Calculated properties

| Compound | Space group | System | Theory | Remark | Result |
|---|---|---|---|---|---|
| one S atom on free-standing graphene with a four-atom hole (one C and its three neighbours) | - | - | r²SCAN+rVV10 | bonds of the sheet break open; only between two bound sites, not for getting free; leaving the opening costs more | zero-point correction to the translocation barrier relative to the initial adsorption site -0.01 eV |
| a single Hf adatom on bare TiN(111), ending in Ti | - | - | RPBE | the same calculation in r2SCAN+rVV10 missed its lab check on metal adatoms; the program warned about an electronic state; the slab's magnetism may be an artefact | adatom adsorption energy E_ads (gas-phase atom as zero, negative if bound) -4.790 eV |
| monoclinic P21/c ZrO2 co-doped with Mg (6.25%) and W (6.25%) on the cation sublattice | - | zero stress, one Zr28Mg2W2O64 special quasirandom structure (SQS) | r²SCAN+rVV10 | - | Z*(Mg), mean 2.39 e; Z*(Zr), mean 5.31 e; Z*(W), mean 6.90 e; Z*(O), mean -2.61 e |
| wurtzite AlN | P63mc | Ru on Al's site, charge -2, 3 unpaired electrons, no free-carrier scattering, 1e20 defects/cm³, averaged over directions | r²SCAN + T-matrix and Boltzmann transport | this method missed its lab check on dopants that give free carriers; the defect's scattering is probably a little low; leaves out scattering by the defect's spin or reorientation | 300 K lattice thermal conductivity with phonon MFPs boundary-limited to 20 nm 25.4 W/m-K; 300 K lattice thermal conductivity with phonon MFPs boundary-limited to 100 nm 47.9 W/m-K; 300 K lattice thermal conductivity with phonon MFPs boundary-limited to 1000 nm 70.3 W/m-K |
| bare GaAs (110) substrate | - | C atom (bonded to 3 H and Si; one of 2 alike) of intact adsorbed SiMe2(NMe2)2, adsorption density 0.74 nm⁻² | PBEsol ΔSCF on r²SCAN+rVV10 geometries | its lab check passed, but had no case like this | binding energy Eb of the carbon 1s level with respect to the vacuum level of the surface without adsorbates (calibrated to one measured line) 289.57 eV |
| SiH2Cl adsorbed on Si-terminated CoSi2(111) precovered with 3.4 (EtCp) per nm² | - | 1.49 nm² cell | r²SCAN+rVV10//rev-vdW-DF2 | the same calculation in rev-vdW-DF2 missed its lab check on clean surfaces; the layer has a lower arrangement that the search missed | formation energy referenced to gas-phase SiH4, HCl and H2 -1.03 eV |
| neutral hydrolysis of the Ti–N bond of Ti(OH)3-NHTi(OH)3 (a model cluster for the oxidized titanium nitride surface) in water | - | pure-water hydrolysis, 3 explicit water molecules added | ωB97M-V/SMD//B3LYP-D4 | this method missed its lab check; includes the metal's uptake of water; the metal may hold too few waters; forms with a further bridge, which can be much lower, were left out | electronic energy of the pre-reaction complex with respect to the separated reactants -92.7 kJ mol⁻¹; ZPE-uncorrected electronic energy of the Ti–N scission saddle point relative to the separated-reactant limit -58.5 kJ mol⁻¹; relative electronic energy of the product complex (separated reactants set to zero) -143.8 kJ mol⁻¹ |
| V_O near the interface of orthorhombic HfO2 with its (100) face on amorphous SiO2 | - | 5.0 Å into the amorphous SiO2 from interface 1, total charge 0, reaction: Si-Si + H2O → Si-OH + H-Si | HISS | one path at one site in one model; may include a change elsewhere in the stack; the start differs between HSE06 and r2SCAN; not checked against measurements | activation energy of the forward reaction 1.57 eV |